Computed values

* C₁₆H₁₃Cl₂N₃S (C2/c, #15): r2SCAN+rVV10 shifted to the HSE06 gap energy at which direct absorption first reaches 1 per micrometre 2.79 eV, calculated onset energy in excess of the band gap Eg 0.07 eV, energy at which direct absorption first reaches 10 per micrometre 3.01 eV, α_dir(589 nm) 0.00 per μm, ideal solar cell efficiency for a 0.5 μm thick absorber with direct absorption only 6.6 %
* La3RhIn3Ge2 (P-62m): DFT (r2SCAN) reflectance at a wavelength of 450 nm 52 %, reflectance at a wavelength of 550 nm 49 %, reflectance at a wavelength of 633 nm 53 %, reflectance at a wavelength of 650 nm 52 %
* CaPt₄Al₆ (P6̄m2, #187): DFT (r2SCAN) unscreened Drude plasma energy 5.02 eV, smallest eigenvalue of the unscreened plasma frequency tensor 3.99 eV, lowest plasmon frequency 17.66 eV, plasmonic figure of merit −ε′/ε″ at 633 nm 0.95, total solar absorptance of an opaque surface 32 %, visible light transmittance of a 10 nm film 38 %
* Na2Sb5O3(SCN)2F9 (P-1): r2SCAN+rVV10 shifted to the HSE06 gap energy at which direct absorption first reaches 1 per micrometre 4.13 eV, calculated onset energy in excess of the band gap Eg 0.07 eV, energy at which direct absorption first reaches 10 per micrometre 4.41 eV, α_dir(589 nm) 0.00 per μm, ideal solar cell efficiency for a 0.5 μm thick absorber with direct absorption only 0.0 %
* Sc₆CuAg₅ (Immm, #71): DFT (r2SCAN) L* 66, a* coordinate in CIELAB color space 10, CIE 1976 b* coordinate -2, C* value in CIELAB color space 11
* NaBrO₃ (P2₁3, #198): DFT (r2SCAN) energy above the convex hull 127 meV/atom, atomization energy per atom 2.80 eV atom⁻¹, ρ 3.38 g/cm3 [experiment: density = 3.339 g/cm³ (cubic, single crystal, 298 K)]
* (NH₄)₂CdNi(SCN)₆ (P2₁/c, #14): hybrid DFT (HSE06) calculated bandgap 4.3 eV
* NbAl₂ (Cmcm, #63): DFT (r2SCAN) reflectance at a wavelength of 450 nm 47 %, reflectance at a wavelength of 550 nm 51 %, reflectance at a wavelength of 633 nm 51 %, reflectance at a wavelength of 650 nm 51 %
* Pu2Br3Cl (C2/m): r2SCAN+rVV10 cell volume per atom 32 Å3/atom
* YZrAu₂ (Amm2, #38): DFT (r2SCAN) real part of the dielectric constant at a wavelength of 633 nm -3.1, ε2 at 633 nm 17
* Ag₂CuPdCl₆ (P1, #1): hybrid DFT (HSE06) calculated bandgap 1.8 eV
* HfNb2C3 (P-3m1): DFT (r2SCAN) shear modulus 212 GPa, Young's modulus E 511 GPa, Poisson ratio 0.21, ρ 9.52 g/cm3, bulk modulus 289 GPa, universal elastic anisotropy (AU) 0.10
* Cs₂YbMgBi₂ (P4̄m2, #115): r2SCAN+rVV10 cell volume per atom 40 Å3/atom
* Y₂Re₃Si₅ (P4/mnc, #128): DFT (r2SCAN) single-crystal elastic constant C11 332 GPa, single-crystal elastic constant C12 125 GPa, single-crystal elastic constant C13 107 GPa, single-crystal elastic constant C33 245 GPa, single-crystal elastic constant C44 87.9 GPa, single-crystal elastic constant C66 119 GPa
* Sc₄Ag₃Ga (P4/mmm, #123): DFT (r2SCAN) shear modulus 35.8 GPa, Young's modulus E 94.6 GPa, Poisson ratio 0.32, ρ 6.06 g/cm3, bulk modulus 88.4 GPa, universal elastic anisotropy (AU) 1.4
* ZnZr₂F₁₁ (C2/c, #15): DFT (r2SCAN) net spin moment 0.1 μB/atom
* SnAsTe₃ (R3m, #160): r2SCAN+rVV10 real part of the dielectric constant at a wavelength of 633 nm 4.0, ε2 at 633 nm 39
* Cu₂AgAu (Cm, #8): DFT (r2SCAN) copper 3d occupation number per atom 9.8, occupied Cu 3d band center relative to the Fermi level -2.62 eV, silver 4d occupation number per atom 9.9, occupied Ag 4d band center relative to the Fermi level -5.08 eV, gold 5d occupation number per atom 9.7, occupied Au 5d band center relative to the Fermi level -4.86 eV
* LaMn₂Ir₃ (P6/mmm, #191): DFT (r2SCAN) average Bader charge of La 1.62 e, average Bader charge of Mn 0.70 e, average Bader charge of Ir -1.00 e
* LaAg₄In₈ (I4/mmm, #139): DFT (r2SCAN) EFG tensor eigenvalue Vzz for Ag 1.46 ×10²¹ V/m², quadrupole asymmetry parameter for silver 0.97
* Mg3NF3 (Pm-3m): DFT (r2SCAN) effective mass of electrons 0.42 m_e
* Li₇Nb₈O₂₄ (P1, #1): DFT (r2SCAN) valence-band effective DOS at 300 K 3.4e+20 per cm³, energy offset ΔE to the next same-spin valence band 0.02 eV, separation of the valence-band edges of the two spin channels 0.01 eV
* CsMgSb (P4/nmm): r2SCAN+rVV10 shifted to the HSE06 gap calculated onset energy in excess of the band gap Eg 0.64 eV, energy at which direct absorption first reaches 10 per micrometre 2.66 eV, α_dir(589 nm) 1.6 per μm, ideal solar cell efficiency for a 0.5 μm thick absorber with direct absorption only 17.2 %
* Ag₂TiF₇ (C2/c, #15): DFT (r2SCAN) net spin moment 0.0 μB/atom
* Ba₅As₂OSe (Cmc2₁, #36): r2SCAN+rVV10 E_f -1.9 eV atom⁻¹
* MgFeAlO4 (P4122): r2SCAN+U Al–O nearest-neighbor distance 1.79 Å, Fe–O nearest-neighbor distance 2.00 Å, Mg–O nearest-neighbor distance 2.05 Å
* Ta₆Mo₅Pd (Immm, #71): DFT (r2SCAN) tantalum 5d occupation number per atom 3.8, occupied Ta 5d band center relative to the Fermi level -2.35 eV, molybdenum 4d occupation number per atom 5.4, occupied Mo 4d band center relative to the Fermi level -2.16 eV, palladium 4d occupation number per atom 9.0, occupied Pd 4d band center relative to the Fermi level -4.29 eV
* Mg₂PdAgAu₄ (P4/mmm, #123): DFT (r2SCAN) total DOS at the Fermi energy calculated with SOC 0.30 per eV per atom
* YPd2Zn (P63/mmc): DFT (r2SCAN) interband part of Im ε(ω) at a photon energy of 0.5 eV 74, interband part of Im ε(ω) at a photon energy of 0.75 eV 56, interband part of Im ε(ω) at a photon energy of 1 eV 38, interband part of Im ε(ω) at a photon energy of 1.25 eV 25, interband part of Im ε(ω) at a photon energy of 1.5 eV 14, interband part of Im ε(ω) at a photon energy of 2 eV 8.6
* Hf2Rh5Ir (Pbam): DFT (r2SCAN) cell volume per atom 15 Å3/atom
* TiVMn (Amm2, #38): DFT (r2SCAN) magnetization 0.18 T, spin polarization at the Fermi level 44 %
* HfZr3N4 (R-3m): DFT (r2SCAN) (remark: metallic, and in good metals electrons carry most of the heat) Wiedemann–Franz electronic thermal conductivity at 300 K 43 W m-1 K-1, Pugh's ratio B/G 1.67, longitudinal sound velocity 7.38 km/s, shear sound velocity 4.26 km/s, Debye velocity 4.73 km/s, Debye temperature (ΘD) 616 K, κL,min 1.7 W m-1 K-1